Simulation summary

Formula & Case & Functional & Remark & Result \\
\hline
bare Ru(0001) surface & surface Ru atom (bonded to H and 9 Ru, and to N of the adsorbate; 0.1 Å above the adsorbate-free surface's top heavy atom) beside the adsorbed product of the step NH3 → NH2* + H* (NH3 dissociates at a bond to H), coverage 0.99 per nm² & r²SCAN ΔSCF on r²SCAN+rVV10 geometries & the product may have lower forms & Ru 3d5/2 core-level binding energy (CLBE, Fermi-level reference, aligned to one measured peak) 279.87 eV; Ru 3d5/2 BE shift from the substrate signal -0.12 eV; initial-state component of the Ru 3d5/2 binding energy shift with respect to the substrate line -0.08 eV; relaxation contribution to the Ru 3d5/2 chemical shift with respect to the substrate peak -0.04 eV \\
a-InGaZnO4 cooled at a rate of 270 × 10¹² K/s & O atom (neighbours Zn at 1.98 Å (which has 4 O), Zn at 1.99 Å (5 O), In at 2.04 Å (4 O), Zn at 2.18 Å (4 O); 3.21 Å from the defect) at an O vacancy (charge +2; the missing O was bonded to 2 In and 1 Ga; nearest metals Ga at 1.9 Å, In at 2.4 Å, In at 2.6 Å, Ga at 3.5 Å and Ga at 3.5 Å), 1 eV broadening, energy scale calibrated to ZnO's measured peak & r²SCAN with half a core hole & not checked against measurements; a learned potential made the glass & O K-edge absorption cross section at the 1st of 4 peaks 1.04 Mb; oxygen K-edge photoabsorption cross section at peak 2 of 4 0.88 Mb; O K-edge XAS peak height (absolute cross section, 3rd of 4 peaks) 0.69 Mb; σ_abs at the 4th of 4 O K-edge maxima 0.50 Mb \\